First-principles data

1. Pt₂Ni₃Al₅ (C2/m): optB88-vdW electronic density of states near the Fermi level (within about 0.2 eV) 0.381 states/eV per atom
2. alpha-NbPd₃, +2.4% isotropic strain within the (001) plane: DFT (LDA) electronic density of states near the Fermi level (within about 0.2 eV) 0.483 states/eV per atom, average Fermi velocity 4.448 10⁵ m/s, E(ε) − E(0) 16.01 meV per atom, average in-plane normal stress (+ tensile, − compressive) 6.931 GPa
3. BaIrGeO₆ (P312): revTPSS electronic density of states near the Fermi level (within about 0.2 eV) 0.385 states/eV per atom, near-E_F spin polarization 50.49 %, largest atomic spin magnetic moment 1.349 μB
4. Ti₅Mo₃ (P4/mmm), uniaxial [001] strain of -1.5%: hybrid DFT (HSE06) electronic density of states near the Fermi level (within about 0.2 eV) 0.924 states/eV per atom
5. SrIr₃Zn₂ (P6/mmm): SCAN+rVV10 electronic density of states near the Fermi level (within about 0.2 eV) 1.107 states/eV per atom
6. IrNi₇ (Fm-3m), uniaxial [001] strain of +3%: DFT (LDA) electronic density of states near the Fermi level (within about 0.2 eV) 1.896 states/eV per atom, near-E_F spin polarization -41.84 %, largest atomic spin magnetic moment 0.724 μB
7. PdCo4 (I4/m): DFT-PBEsol (remark: doubtful) electronic density of states near the Fermi level (within about 0.2 eV) 1.029 states/eV per atom, near-E_F spin polarization -72.16 %
8. Ti₃Pd₂PtGe₂Si (Amm2), +3% strain along the [001] axis, no transverse cell relaxation: DFT-PBEsol electronic density of states near the Fermi level (within about 0.2 eV) 0.543 states/eV per atom, E(ε) − E(0) 11.16 meV per atom, uniaxial normal stress (compression negative) 7.787 GPa